DFT results

W3VC4 (space group Cmm2); PBEsol; density of states N(E) averaged over approximately E_F ± 0.2 eV: 0.424 states/eV per atom; Hill-averaged shear modulus G_H: 241.5 GPa; isotropic Young's modulus in the Voigt–Reuss–Hill (VRH) scheme: 597.6 GPa; Poisson's ratio (Voigt–Reuss–Hill average): 0.237; polycrystalline longitudinal elastic wave velocity v_l: 7.202 km s⁻¹; transverse wave speed c_T in a polycrystalline solid: 4.227 km s⁻¹
Ti3ReNi2 (space group P4/mmm); LDA; density of states N(E) averaged over approximately E_F ± 0.2 eV: 1.056 states/eV per atom
trigonal Ti2TaS5Se (space group P3m1, trigonal); rVV10; density of states N(E) averaged over approximately E_F ± 0.2 eV: 0.536 states/eV per atom; Hill-averaged shear modulus G_H: 23.41 GPa; isotropic Young's modulus in the Voigt–Reuss–Hill (VRH) scheme: 60.35 GPa; C11: 154.6 GPa; C12: 52.34 GPa; C13: 13.50 GPa
trigonal Sn2Ir2Mg (space group P-3m1, trigonal); HISS+SOC; density of states N(E) averaged over approximately E_F ± 0.2 eV: 0.323 states/eV per atom
trigonal SnZnSe (space group P3m1, trigonal); HISS; density of states N(E) averaged over approximately E_F ± 0.2 eV: 0.298 states/eV per atom; avg. Fermi velocity v_F: 9.214 10⁵ m/s
tetragonal AuNbHf2 (space group P4/mmm, tetragonal); PBEsol; density of states N(E) averaged over approximately E_F ± 0.2 eV: 0.916 states/eV per atom; avg. Fermi velocity v_F: 4.208 10⁵ m/s; Hill-averaged shear modulus G_H: 38.14 GPa; isotropic Young's modulus in the Voigt–Reuss–Hill (VRH) scheme: 105.4 GPa; C11: 176.2 GPa; C12: 157.3 GPa
SrZrNi2 (space group P4/mmm); r2SCAN; density of states N(E) averaged over approximately E_F ± 0.2 eV: 0.635 states/eV per atom; avg. Fermi velocity v_F: 3.853 10⁵ m/s
orthorhombic SnCSi (space group Imm2, orthorhombic), +2.4% biaxial strain in the (001) plane; r2SCAN; density of states N(E) averaged over approximately E_F ± 0.2 eV: 0.143 states/eV per atom; ΔE vs. the undeformed cell: 10.76 meV atom⁻¹; average in-plane stress (tensile positive): 4.097 GPa
WRu3N4 (space group P3m1); r2SCAN; density of states N(E) averaged over approximately E_F ± 0.2 eV: 0.514 states/eV per atom
C54 TiGe2 (space group Fddd), -1% biaxial strain in the (100) plane; MS-PBEl; density of states N(E) averaged over approximately E_F ± 0.2 eV: 0.337 states/eV per atom; ΔE vs. the undeformed cell: 3.156 meV atom⁻¹; average in-plane stress (tensile positive): -3.255 GPa
orthorhombic NbTa2VC4 (space group Pmmm, orthorhombic); r2SCAN; density of states N(E) averaged over approximately E_F ± 0.2 eV: 0.399 states/eV per atom
hexagonal close-packed Al, +1.6% uniaxial strain along [0001]; PBEsol; density of states N(E) averaged over approximately E_F ± 0.2 eV: 0.412 states/eV per atom; avg. Fermi velocity v_F: 15.13 10⁵ m/s; uniaxial stress σ (positive in tension): 1.054 GPa
tetragonal Al6CuAg (space group P4/mmm, tetragonal); HSE06; density of states N(E) averaged over approximately E_F ± 0.2 eV: 0.286 states/eV per atom
Ba2Pt3Ga (space group Pmm2); BEEF-vdW; density of states N(E) averaged over approximately E_F ± 0.2 eV: 0.454 states/eV per atom
tetragonal Pt2CaSiGe (space group I4mm, tetragonal); optPBE-vdW; density of states N(E) averaged over approximately E_F ± 0.2 eV: 0.505 states/eV per atom
orthorhombic Co2Mo (space group Cmcm, orthorhombic), at 5 GPa; PBEsol; density of states N(E) averaged over approximately E_F ± 0.2 eV: 1.087 states/eV per atom
tetragonal RhLaCa2Sr (space group P4/mmm, tetragonal), on the lattice of SrCa2LaNi; MS-B86bl; density of states N(E) averaged over approximately E_F ± 0.2 eV: 0.838 states/eV per atom
Ni3Sn-type LaAl3 (space group P63/mmc); HSE06 (remark: doubtful); density of states N(E) averaged over approximately E_F ± 0.2 eV: 0.250 states/eV per atom
hexagonal AuAgBa2Sb2 (space group P-6m2, hexagonal); PBEsol+D3(BJ); density of states N(E) averaged over approximately E_F ± 0.2 eV: 0.087 states/eV per atom
tetragonal In2ZnMgSr (space group I-4m2, tetragonal); PBEsol; density of states N(E) averaged over approximately E_F ± 0.2 eV: 0.455 states/eV per atom; Hill-averaged shear modulus G_H: 17.74 GPa; isotropic Young's modulus in the Voigt–Reuss–Hill (VRH) scheme: 46.80 GPa; C11: 56.24 GPa; C12: 32.71 GPa; C13: 36.80 GPa
tetragonal Bi2SnZn (space group I-42d, tetragonal), -0.75% uniaxial strain along [001]; MS-PBEl; density of states N(E) averaged over approximately E_F ± 0.2 eV: 0.105 states/eV per atom
tetragonal In2Cu4TiMg (space group P4/mmm, tetragonal); LDA; density of states N(E) averaged over approximately E_F ± 0.2 eV: 0.350 states/eV per atom
MgSn2Bi2 (space group Cmc21); LDA; density of states N(E) averaged over approximately E_F ± 0.2 eV: 0.401 states/eV per atom
rhombohedral Ga2IrBa (space group R-3m, rhombohedral); r2SCAN; density of states N(E) averaged over approximately E_F ± 0.2 eV: 0.645 states/eV per atom; avg. Fermi velocity v_F: 5.278 10⁵ m/s; ħω_p (directional average): 4.977 eV; ω_p (basal plane): 5.899 eV; c-axis Drude plasma frequency: 2.171 eV; bulk resistivity × MFP, directional mean: 12.54 10⁻¹⁶ Ω m²